crystal	space group	method	remark	result	measured
t-ZrO2(001)/tetragonal Pb2ZrTiO6(110) [perovskite (100)] stack	-	r2SCAN+rVV10	-	work of separation per unit area 1.64 J m⁻²; shortest distance across the interface 1.91 angstrom; interface dipole barrier 1.11 eV	-
film of amorphous Sc0.9Mg0.1O1.45 on GaN	-	r2SCAN	a learned potential made the glass	density of the insulating layer 3.57 g cm⁻³; optical permittivity of the dielectric 4.05	-
I41/a ZrGeO4(001) on Pmc21 AlInN2(010) [wurtzite (10-10)]	-	r2SCAN+rVV10	-	work of separation per unit area 1.90 J m⁻²; shortest distance across the interface 1.86 angstrom; interface dipole barrier 0.317 eV	-
Mo(110)/Ta-terminated TaN(10−12) (tungsten carbide structure)	-	r2SCAN+rVV10	-	interface separation energy 4.57 J m⁻²; work of adhesion Wad (at most 2γ_metal) 4.57 J m⁻²; equilibrium contact angle 69.2 °; interfacial separation 2.08 angstrom	-
hexagonal C(0001)/hexagonal K3Sb(0001) stack	-	r2SCAN+rVV10	-	shortest distance across the interface 2.95 angstrom; interface dipole barrier 1.69 eV	-
ilmenite-type CuVO3	R-3	HSE06	-	theoretical direct gap Eg^dir 1.48 eV	-
cubic CsPbCl3(100)/cubic InP(100) stack, fit 2	-	r2SCAN+rVV10	-	work of separation per unit area 0.814 J m⁻²; shortest distance across the interface 2.54 angstrom; interface dipole barrier -0.0443 eV	-
Pbca ZnAs(100) on C2/c BiVO4(010)	-	r2SCAN+rVV10	-	work of separation per unit area 0.744 J m⁻²; shortest distance across the interface 1.99 angstrom; interface dipole barrier -0.0180 eV	-
Sb on CdTe(001)	-	r2SCAN with HSE06 band edges	this method failed a lab check: a barrier's change between two contacts on one III–V crystal; this method failed a lab check: a barrier's change between two nitrides or other such compounds on Si or Ge	n-type SBH 0.908 eV; p-type SBH 0.335 eV	Sb on CdTe: Schottky barrier for electrons 0.76 eV (300 K, n-type; average where reported values spread), Schottky barrier for holes 0.97 eV
P6/mmm YCu5(0001) on Pm-3m RbCaF3(110)	-	r2SCAN+rVV10 with HSE06 band edges	this method failed a lab check: a barrier's change between two metals on one substrate	n-type SBH 2.38 eV; p-type SBH 6.33 eV	-
tetragonal YSi2(001)/cubic LaNi2(100) stack	-	r2SCAN+rVV10	-	work of separation per unit area 3.19 J m⁻²; shortest distance across the interface 2.16 angstrom; work function of YSi2 minus that of LaNi2 1.15 eV	-
cubic CaO(100)/trigonal SrMg2Bi2(0001) stack	-	r2SCAN+rVV10	-	work of separation per unit area 0.803 J m⁻²; shortest distance across the interface 2.01 angstrom; interface dipole barrier -1.55 eV	-
hexagonal Ti(0001)/orthorhombic SiS2(100) stack, fit 3	-	r2SCAN+rVV10	this method failed a lab check: work of separation	work of separation per unit area 2.74 J m⁻²	-
bixbyite Gd2O3(110)/tetragonal MgF2(100) stack	-	r2SCAN+rVV10	-	work of separation per unit area 0.975 J m⁻²; shortest distance across the interface 1.95 angstrom; interface dipole barrier -2.02 eV	-
Fm-3m TiN(100) on Fm-3m NaBr(100), fit 2	-	r2SCAN+rVV10	-	shortest distance across the interface 2.96 angstrom; interface dipole barrier 0.217 eV	-
Pbam Pb3O4(110) on Fm-3m SrF2(111)	-	r2SCAN+rVV10 with HSE06 band edges	-	valence band discontinuity ΔEv (positive if higher in Pb3O4) 4.00 eV; conduction band discontinuity ΔEc (positive if higher in Pb3O4) -3.33 eV	-
Pm-3m Pd3Sn(111) on P-421m BaS3(001)	-	r2SCAN+rVV10	this method failed a lab check: work of separation	work of separation per unit area 1.27 J m⁻²	-
trigonal HgNi2S3	P-3m1	r2SCAN	-	magnetization M 0.00 Bohr magnetons per atom	-
cubic NiAl(110)/hexagonal V2AlC(0001) stack	-	r2SCAN+rVV10	-	work of separation per unit area 4.49 J m⁻²; shortest distance across the interface 2.45 angstrom; work function of NiAl minus that of V2AlC 0.0268 eV	-
trigonal MgAl2C2(10-11)/orthorhombic LaFeO3(100) stack	-	r2SCAN+rVV10	-	work of separation per unit area 1.85 J m⁻²; shortest distance across the interface 1.77 angstrom; interface dipole barrier -0.167 eV	-
cubic ZrIr3(111)/hexagonal Ru(0001) stack	-	r2SCAN+rVV10	-	work of separation per unit area 5.92 J m⁻²; shortest distance across the interface 2.63 angstrom; work function of ZrIr3 minus that of Ru -0.298 eV	-
Pd(001) on In2O3(0001) (corundum structure)	-	r2SCAN+rVV10 with HSE06 band edges	-	n-type SBH 0.310 eV	-
Fm-3m Au(111) on R-3m RbSmSe2(0001)	-	r2SCAN+rVV10 with HSE06 band edges	this method failed a lab check: a barrier's change between two metals on one substrate; 4f levels left out	n-type SBH 2.48 eV; p-type SBH 0.0342 eV	-
4H SiC(11-20) on Ia-3 Lu2O3(100)	-	r2SCAN+rVV10 with HSE06 band edges	-	valence band discontinuity ΔEv (positive if higher in SiC) 1.74 eV; conduction band discontinuity ΔEc (positive if higher in SiC) -0.836 eV	-